DFT results

[Si(H2SiO4)(H3SiO4)(OH)2]⁻ anion in water, tetrahedral, singlet, ligand bound by 2 O, protonated at O ×5; ligand, in any protonation state: silicate; B3LYP-D4/C-PCM with no outer waters; Si-O(ligand) coordination bond length 1.621 Å; silicon–hydroxide bond length 1.638 Å